* amorphous SiO2 with 4.1 OH/nm², reaction O-H* + Ge2H6 → O-GeH3* + GeH4, 1.45 nm² cell: r2SCAN+rVV10 (remark: one patch of a glass that a learned potential made; the slab has a lower form) Bader charge of the reacting O atom at the transition state -1.45 e, Bader charge of the reacting H atom at the transition state 0.53 e